ZnBeSi2N4 (space group Pc) by AFQMC on the volume (with the RPA's size correction) → volume from auxiliary-field quantum Monte Carlo 9.35 Å³/atom, AFQMC volume correction 0.5 %, auxiliary-field QMC bulk modulus B 217 GPa